Simulation summary

The reaction [C2H3O2]* + Mo(CO)6 → [C2H3O2]Mo(CO)5* + CO at a full inhibitor layer of acetic acid (bound by AcOH + OH* → C2H3O2* + H2O; 3.4 per nm²), less one molecule per cell, on non-crystalline SiO₂ with 4.1 surface OH groups per square nanometer (1.45 nm² cell, gas at 10 Pa) was studied in transition-state theory on HSE06-D3(BJ)//r2SCAN+rVV10 (remark: not checked against measurements; one patch of a glass that a learned potential made; the slab has a lower form; with estimated vibrations), where its log10 of the rate constant from the adsorbed state in s⁻¹ at 250 °C equals -0.8. aqueous-phase Ge–H bond cleavage by H2O in a GeH(GeH₃)₂–H cluster representing germanium (1 further explicit water, in pure water, direct path with no adduct) was studied in ωB97M-V/SMD//B3LYP-D4 (remark: this method missed its lab check; the change with temperature is unreliable; ωB97M-V's barriers for Ge and SiGe are far above those from measured etch rates), where its Gibbs energy of activation at 80 °C taken as the largest increase from the reactants or any preceding minimum equals 219.5 kJ/mol, its log10 k (Eyring, per bond, k in s⁻¹, 80 °C, pure water) equals -19.6, its Gibbs energy of activation at 160 °C taken as the largest increase from the reactants or any preceding minimum equals 230.4 kJ/mol and its log10 k (Eyring, per bond, k in s⁻¹, 160 °C, pure water) equals -14.8. Within DFT (r2SCAN), a Ga atom (bonded to 4 O; 3.57 Å from the defect) at interstitial H (charge +1; as a hydroxyl; nearest metals Ga at 2.3 Å, Zn at 2.4 Å, Zn at 2.7 Å, Zn at 2.7 Å and Ga at 3.2 Å) in amorphous 1:3:2 indium-gallium-zinc oxide (remark: such values missed their lab check; a learned potential made the glass; the sign means little, as η is near 1) is found to have a ⁷¹Ga NMR quadrupolar coupling parameter C_Q of 5.6 MHz and an EFG tensor asymmetry of 0.94. Co interstitial in hydrogenated amorphous silicon nitride (a-SiN:H, 20 at.% H) (mean over cells' lowest sites) was studied in PBEsol on r2SCAN geometries (remark: not checked against measurements; the glass is a bond-switching model; the guest binds to a flaw of the glass in some cells; this method may prefer other sites; charge or spin leaves the guest in some cells; inside a band), where its transition level ε(3+/2+) measured from the VBM equals -0.67 eV. Within r2SCAN+rVV10, the reaction Hf(NMe2)4 → HfC8H24N4(H)* (in which the surface's O-H bond parts, with what it took from the surface in brackets; Hf(NMe2)4 = tetrakis(dimethylamido)hafnium) at a full inhibitor layer of methoxytrimethylsilane (bound by SiMe3(OMe) + H* → SiC3H9* + CH4O; 2.5 per nm²) on non-crystalline HfO₂ with 6.7 surface OH groups per square nanometer (1.19 nm² cell) (remark: not checked against measurements; an unconfirmed saddle; one patch of a glass that a learned potential made) is found to have an apparent activation energy relative to the separated reactants of -0.59 eV, an energy barrier with respect to the adsorbed state of 0.30 eV and a transition-state energy difference between the inhibited and uninhibited surfaces (inhibited − uninhibited, each at its best site) of 1.86 eV. A Ga atom (bonded to 4 O; 2.79 Å from the defect) at an O vacancy holding two H (charge +2; as one H on metal and a hydroxyl; the missing O was bonded to 1 In and 2 Ga; nearest metals Ga at 1.6 Å, Ga at 2.0 Å, In at 2.6 Å, Ga at 3.2 Å and Ga at 3.3 Å) in amorphous 1:4:1 indium-gallium-zinc oxide was studied in HSE06 on r2SCAN geometries (remark: such values missed their lab check; a learned potential made the glass), where its ⁷¹Ga NMR quadrupolar coupling parameter C_Q equals 18.0 MHz. (In, Lu)-codoped w-AlN with In on 8.33% and Lu on 8.33% of cation sites (stress-free, one quasi-random Al40In4Lu4N48 cell, single domain) was studied in r2SCAN+rVV10, where its piezoelectric tensor component e33 at fixed internal coordinates equals -0.50 C/m2, its e33^int equals 2.07 C/m2 and its clamped-ion component C33 of the elastic tensor equals 432 GPa. Within PBEsol ΔSCF on r2SCAN geometries, a native germanium interstitial in zinc-blende Si₀.₅Ge₀.₅ (an ordered alloy, charge 0, atom: Ge with 4 Si at 2.38 to 2.57 Å and 1 Ge at 2.61 Å, bonded to the defect's own Ge) (remark: such values missed their lab check; metastable, as the same atoms form a lower defect; one k-point can split like atoms by about 0.3 eV) is found to have a Ge 2p core-level shift (CLS) referenced to the ideal bulk crystal of 0.21 eV. Within scalar-relativistic r2SCAN, an isolated pair of neutral Nb and Hf atoms (lowest electronic state found, spin-unrestricted) is found to have a ⟨S²⟩ value at R = 0.8 Å of 0.75, a ⟨S²⟩ value at R = 0.9 Å of 0.75, a ⟨S²⟩ value at R = 1 Å of 0.75, a ⟨S²⟩ value at R = 1.1 Å of 0.75, a ⟨S²⟩ value at R = 1.2 Å of 0.75 and a ⟨S²⟩ value at R = 1.3 Å of 0.75. Within r2SCAN + T-matrix and Boltzmann transport, a substitutional sulfur impurity at the oxygen site in rhombohedral IGZO [R3m] (ordered model, (1 Ga + 3 Zn)-coordinated O site, neutral, 1e20 defects/cm³, 300 K, relaxation-time approximation) (remark: this method missed its lab check; the real, disordered material conducts heat much less well) is found to have a vibrational frequency below which modes carry 50% of the phonon heat flux of 1.5 THz and a phonon mean free path Λ corresponding to a normalized cumulative thermal conductivity of 50% of 260 nm. rock salt AlN with Ge on 6.25% of the cation sites and compensating vacancies on 2.08% of the cation sites (stress-free, one quasi-random Al44Ge3N48 cell) was studied in r2SCAN+rVV10, where its volume per cation equals 16.52 Å³. A Zn atom (bonded to 4 O; 3.19 Å from the defect) at interstitial H (charge +1; as a hydroxyl; nearest metals Zn at 2.3 Å, Zn at 2.5 Å, In at 2.6 Å, Zn at 2.9 Å and In at 2.9 Å) in amorphous oxide of In and Zn in the atomic ratio 1:1 was studied in DFT (r2SCAN) (remark: such values missed their lab check; a learned potential made the glass), where its ⁶⁷Zn NQCC (C_Q) equals 13.4 MHz and its EFG tensor asymmetry equals 0.77. inward hopping of C atoms at the CoAl(110) surface with Al/Co termination (1.5 C atoms/nm², from its most stable site up to 2.15 Å deep to that 2.15 to 4.3 Å deep) was studied in rev-vdW-DF2 + harmonic transition-state theory (remark: not checked against measurements), where its common logarithm of the first-order rate constant (s⁻¹) at 200 °C equals -11.8, its common logarithm of the first-order rate constant (s⁻¹) at 300 °C equals -7.5 and its common logarithm of the first-order rate constant (s⁻¹) at 400 °C equals -4.4. The etch step (*Si)2(*SiCl)Si• + CCl4(g) → (*Si)2(*SiCl)SiCl + CCl3(g) (the dangling bond taking Cl from CCl4) on Si(100)-(2×1), with one Cl on each dimer atom (1.18 nm² cell) was studied in rev-vdW-DF2//r2SCAN+rVV10 (remark: not checked against measurements), where its overall reaction energy (isolated reactants to isolated products) equals -1.20 eV, its relative energy of the adsorbed product state (separated reactants = 0) equals -1.45 eV and its desorption energy of the gas-phase product equals 0.25 eV. The complex formed by a nitrogen vacancy and a substitutional phosphorus impurity at the nitrogen site in wurtzite gallium(III) nitride (charge +3) was studied in DFT (r2SCAN), where its Bader charge on a single Ga atom at 3.8 Å from the defect centre equals 1.51 e, its Bader charge on a single N atom at 4.0 Å from the defect centre equals -1.60 e, its mean Bader charge per atom for 2 N atoms lying 4.2 Å from the defect center equals -1.58 e and its mean Bader charge per atom for 2 N atoms lying 4.5 Å from the defect center equals -1.59 e. BHF* dissociation to BF* + H* at the (211) surface of rhodium was studied in optB88-vdW//rev-vdW-DF2 (remark: not checked against measurements), where its reaction energy at infinite separation of the adsorbed species equals -1.34 eV.